Calculations on the (110) surface plane of MnFe2Ni intermetallic [P4mm] (3.4-Å-thick slab) with PBEsol+SOC yield a specific surface energy of 2.80 J/m2.